GGA-PBEsol predicts that Ru₄NbTa₃ (#139) has a DOS within ~0.4 eV of E_F of 0.997 states/eV per atom.